Calculated properties

NaNiF3 (space group Pnma), (001) surface, ending in 2 F over F, from the bulk band edges by HSE → ionization potential 8.09 eV
InTeI (space group P21/c), (20-1) surface, ending in I over Te and In by r2SCAN+rVV10 → outer atoms move out from slab middle (I) -0.09 Å
GaN, C–Sn defect pair (CN–SnGa) by HSE → binding energy (positive if they attract) (C_N(0) + Sn_Ga(+1) → C_N–Sn_Ga(+1)) 0.23 eV, binding energy (positive if they attract) (C_N(-1) + Sn_Ga(+1) → C_N–Sn_Ga(0)) 0.86 eV
(10-11)-oriented hexagonal Mg2Ga surface (space group P-62c), terminated by a half layer of Mg over Mg and Ga by r²SCAN → work function 3.74 eV